DFT results

amorphous SiO2 with 4.1 × 10¹⁴ OH groups/cm², reaction (O)2Si(SiCl3)Cl* + H2O → (O)2Si(SiCl3)(OH)* + HCl (co-reactant's ligand exchange; following O-H* + Si2Cl6 → O-Si(SiCl3)Cl2* + HCl and then O-H* + O-Si(SiCl3)Cl2* → (O)2Si(SiCl3)Cl* + HCl; the grafted Si is bonded to two O of the surface; SiCl3 = trichlorosilyl), 1.45 nm² surface cell by transition-state theory on HSE06-D3(BJ)//r2SCAN+rVV10 (remark: r2SCAN+rVV10 missed its lab check on barriers; a higher saddle may lie on the way; one patch of a glass that a learned potential made) -> log10(k/s⁻¹) from the adsorbed state at 300 °C 4.4, log10(k/s⁻¹) from the adsorbed state at 400 °C 5.3